Calculated properties

## monoclinic Sc3Hf2N4 in C2/m, no. 12
the Boltzmann equation for a metal (r2SCAN, scaled by Ziman's formula, with PBEsol's spin-orbit correction) results
Ziman resistivity ρe-ph at T = 77 K (r²SCAN plus SOC correction, if any): 4.89 uOhm cm